Computed values

Within rVV10, C6H10INO2 in P-1, No. 2 (2 GPa) (remark: doubtful) is found to have a CBM effective mass of 3.06 m₀.
Within DFT-r2SCAN, the Ti-Ru-Ni-Al compound Ti4Ru2NiAl9 in P4mm, No. 99 (uniaxial strain ε = +1% along [001]) is found to have an a-axis length of 3.888 Å, a unit cell dimension c of 15.65 Å, a density of 4.878 g/cm^3, an average distance from each atom to its closest neighbor of 2.684 Å, a shortest Ni–neighbor distance in the first coordination shell of 2.629 Å and a maximum first-shell bond length around nickel of 2.750 Å.
Within PET-OMAD-S (machine-learned potential), the Ba-Sr-Ag-Bi compound BaSrAgBi in F-43m, No. 216 is found to have a heat of formation of -0.62 eV atom⁻¹.
NaAlTiSe4 in I-4 was studied in SevenNet-l3i5+D3(BJ) (machine-learned potential), where its heat of formation equals -0.92 eV atom⁻¹.